compound  symmetry  case  functional  remark  result
AuCoSe2  P6_3/mmc  on the lattice of AuCoS2  HSE06  without LO-TO splitting  top zone-centre optical mode 414 1/cm
Co2FeGa  P4/mmm  -  PET-OMat-S (machine-learned potential)  -  elastic stiffness constant C44 123.7 GPa; Poisson's ratio (Voigt–Reuss–Hill average) 0.301; aggregate compressional wave velocity VP 5.780 km/s; isotropic aggregate VS 3.084 km/s; elastic Debye temperature θD 451.2 K
Cd2Si2PSbAs2  C2  +1% uniaxial strain along [010]  r2SCAN  -  calculated Eg (direct) 0.905 eV
tetragonal scheelite bismuth vanadate  -  -1.5% biaxial strain in the (110) plane  PBEsol  -  strain energy 3.765 meV per atom; mean in-plane stress σ∥ (positive = tensile) -3.187 GPa